DFT results

S2TbTl (R-3m), (0001) face, outermost layer half a layer of Tl, subsurface S
functional: r2SCAN+rVV10
surface energy σ: 0.33 J/m²

B10H4K4O19 (C2/c), (110) face, outermost layer half a layer of O, subsurface H, O (out of B2O5), B (out of KB2OH), O (out of 3 O), half a layer of B, 2 O (out of 3 O), KBOH (out of KB2OH), B2O4 (out of B2O5), BH, B, half a layer of O and K2BO3
functional: DFT-r2SCAN
surface energy σ: 0.41 J/m²

cubic double perovskite strontium aluminum tantalate, (311) face, outermost layer half a layer of Ta, subsurface SrO3
functional: DFT-r2SCAN
surface energy σ: 1.48 J/m²

rock-salt SnSb (Fm-3m), (100) surface, ending in SnSb over SnSb
functional: r2SCAN+rVV10
surface energy σ: 0.48 J/m²

Al8Cu4Y (I4/mmm), (110) face, outermost layer half a layer of YCu2, subsurface 2 Al
functional: DFT-r2SCAN
surface energy σ: 1.48 J/m²

scandium(III) fluoride (P6/mmm), (10-10) face, outermost layer half a layer of ScF, subsurface 2 F
functional: DFT-r2SCAN
surface energy σ: 0.36 J/m²

Heusler AlCo2V, (100) face, outermost layer half a layer of Co, subsurface VAl
functional: DFT-r2SCAN
surface energy σ: 3.30 J/m²

Ba3Sb4 (Fdd2), (130) face, outermost layer Sb, subsurface Sb and 3 Ba
functional: r2SCAN+rVV10
surface energy σ: 0.54 J/m²

Rh2O3(II)-type aluminium oxide, (001) face, outermost layer half a layer of O, subsurface O and Al
functional: DFT-r2SCAN
surface energy σ: 1.97 J/m²
measured: Al2O3 (phase not stated): mean surface energy = 0.905 J/m² (face)

Cd2CuGaTe4 (I-42m), (101) face, outermost layer half a layer of Cu, subsurface Te
functional: r2SCAN+rVV10
surface energy σ: 0.49 J/m²

Ti6Sn2O (P-3m1), (10-10) surface, ending in TiSn over 2 Ti
functional: DFT-r2SCAN
surface energy σ: 1.50 J/m²

Al4Gd4O11 (Pm), (010) face, outermost layer half a layer of Gd2O, subsurface 2 O
functional: DFT-r2SCAN
surface energy σ: 1.62 J/m²

GaN2Zr4 (Cmcm), (100) face, outermost layer GaN2Zr4, subsurface GaN2Zr4
functional: DFT-r2SCAN
surface energy σ: 2.13 J/m²

antiperovskite CInY3, (110) face, outermost layer half a layer of Y, subsurface YInC
functional: DFT-r2SCAN
surface energy σ: 1.40 J/m²

Dy2O2(SO4) (C2/c), (310) surface, ending in O over 4 O
functional: DFT-r2SCAN
surface energy σ: 0.77 J/m²

Ca5Zn3 (I4/mcm), (110) surface, ending in half a plane of Ca2Zn2 over 2 Ca
functional: DFT-r2SCAN
surface energy σ: 0.74 J/m²

MnO3Zn (R-3), (0001) face, outermost layer Zn, subsurface 3 O
functional: r2SCAN+U
surface energy σ: 0.65 J/m²

Heusler Co2FeGe (Fm-3m), (111) surface, ending in half a plane of Ge over Co
functional: DFT-r2SCAN
surface energy σ: 2.36 J/m²

In4Te3 (Pnnm), (100) surface, ending in In over In and InTe3
functional: r2SCAN+rVV10
surface energy σ: 0.51 J/m²

ramsdellite titanium(IV) oxide, (101) face, outermost layer O, subsurface TiO
functional: DFT-r2SCAN
surface energy σ: 0.67 J/m²
measured: TiO2 (rutile, P42/mnm): mean surface energy = 2.2 J/m² (anhydrous surface)

Ba6Ge5N2 (Pmmn), (001) face, outermost layer 2 Ba, subsurface BaGe2
functional: DFT-r2SCAN
surface energy σ: 0.60 J/m²

BaSrAg3 (Cmcm), (021) surface, ending in BaAg over Ag
functional: DFT-r2SCAN
surface energy σ: 0.71 J/m²

Co3Mn5 (Cmmm), (110) face, outermost layer half a layer of Mn, subsurface Co
functional: DFT-r2SCAN
surface energy σ: 2.48 J/m²

BaPdTe (P63/mmc), (10-12) surface, ending in PdTe over 2 Ba
functional: r2SCAN+rVV10
surface energy σ: 0.69 J/m²

PtScZn2 (Pmmn), (010) face, outermost layer half a layer of ScPt, subsurface Zn
functional: DFT-r2SCAN
surface energy σ: 1.46 J/m²

Ba2O9Ru3 (I23), (100) face, outermost layer half a layer of Ba, subsurface half a layer of O, half a layer of O, half a layer of Ba and RuO3
functional: DFT-r2SCAN
surface energy σ: 0.96 J/m²

ordered Ba0.5Sr0.5ZnSn (P-3m1), (10-10) face, outermost layer Zn (out of ZnSn), subsurface Sn (out of ZnSn) and BaSr
functional: DFT-r2SCAN
surface energy σ: 0.71 J/m²

BaCuO7V2 (Pnma), (100) face, outermost layer O, subsurface O and V
functional: DFT-r2SCAN
surface energy σ: 0.48 J/m²

hexagonal yttrium disilicide, (0001) face, outermost layer half a layer of Si, subsurface Y
functional: DFT-r2SCAN
surface energy σ: 1.17 J/m²

O4PtV (I4_1md), (100) face, outermost layer O, subsurface PtVO2
functional: DFT-r2SCAN
surface energy σ: 0.81 J/m²

Na2CdCl4 (Pbam), (110) surface, ending in Na over Cl
functional: DFT-r2SCAN
surface energy σ: 0.28 J/m²

Ga2SeSi (I-42d), (101) face, outermost layer half a layer of Ga, subsurface Se
functional: DFT-r2SCAN
surface energy σ: 0.79 J/m²